Computed values

| Compound | Symmetry | Case | Method | Remark | Result |
|---|---|---|---|---|---|
| Y2O3 | - | F migration by the vacancy mechanism, bixbyite, on O's site, paired with a vacancy of O, charge +1 | HSE06 | this method missed its lab check | migration barrier (in all three dimensions) 2.11 eV |
| La2O3 | P-3m1 | S migration by the interstitial mechanism, hexagonal, charge +2 | r2SCAN | - | migration barrier (within the (0 0 1) plane) 1.24 eV; upper bound on the migration barrier (in all three dimensions) 1.41 eV |
| brannerite-type ZnV2O6 | C2/m | Zn migration by the vacancy mechanism, charge: 2, path: the easiest | r2SCAN on a learned potential's paths | - | migration barrier 0.70 eV |
| ordered zincblende InGaAs₂ | - | diffusion of interstitial fluorine, -1 charge state | r2SCAN | The lowest form's or the saddle's largest moves, in the smaller cell and then in HSE06, add up to over 0.8 Å, so HSE06's value is less sure; not checked against measurements | migration barrier (within the (0 0 1) plane) 0.67 eV |
| α-quartz silica | - | diffusion of interstitial sulfur, -2 charge state | RPA+ on HSE06's orbitals | this method missed its lab check | migration barrier (along [0 0 1]) 0.49 eV |
| bixbyite indium oxide | - | diffusion of interstitial chlorine, +1 charge state | r2SCAN | - | migration barrier (in all three dimensions) 1.39 eV |
| θ-alumina | - | diffusion of interstitial vanadium, +3 charge state, unpaired electrons: 2 | HSE06 | - | migration barrier (along [0 1 0]) 0.74 eV |
| hexagonal boron nitride | - | diffusion of interstitial oxygen, neutral | RPA+ on r2SCAN's orbitals | this method missed its lab check | migration barrier (within the (0 0 1) plane) 0.76 eV |
| GeO2 | - | Cu migration by the interstitial mechanism, rutile, charge +1 | HSE06 | this method missed its lab check | migration barrier (along [0 0 1]) 0.07 eV |
| delafossite palladium cobaltate | R3̄m | oxygen vacancy (V_O) diffusion, path: the easiest | r2SCAN+U on a learned potential's paths | - | migration barrier 4.17 eV |
| anti-CdI2-type dititanium oxide | P3̄m1 | diffusion of interstitial oxygen, path: the easiest | r2SCAN on a learned potential's paths | - | migration barrier 1.76 eV |
| zircon-type hafnium silicate | - | diffusion of interstitial magnesium, +2 charge state | HSE06 | this method missed its lab check | migration barrier (along [0 0 1]) 0.33 eV |
| tetragonal strontium titanate | - | diffusion of interstitial chromium, +2 charge state, unpaired electrons: 4 | RPA+ on HSE06's orbitals | The search reached its limit of time before it had tried every likely hop, so a lower path is likelier than usual; The lowest form's or the saddle's largest moves, in the smaller cell and then in HSE06, add up to over 0.8 Å, so HSE06's value is less sure; In earlier runs, with structures that HSE06 relaxed itself, its barrier was 2.00 eV, so r2SCAN's may not suit this or the later methods; this method missed its lab check | migration barrier (in all three dimensions) 1.88 eV |
| aluminum nitride (AlN) | - | diffusion of interstitial zinc, neutral | HSE06 | this method missed its lab check | migration barrier (within the (0 0 1) plane) 0.41 eV |
| orthorhombic lanthanum yttrium oxide (LaYO₃) | Ibca | oxygen vacancy (V_O) diffusion, ion charge: -2, path: the easiest | r2SCAN on a learned potential's paths | - | migration barrier 0.86 eV |
| diamond-cubic carbon | - | diffusion of interstitial silver, neutral, unpaired electrons: 3 | r2SCAN | If the spin changes on the way, to 1 unpaired electrons, the barrier in r2SCAN could be as low as 4.51 eV; If the spin changes on the way, to 1 unpaired electrons, the barrier in HSE06 could be as low as 4.36 eV | migration barrier (in all three dimensions) 6.19 eV |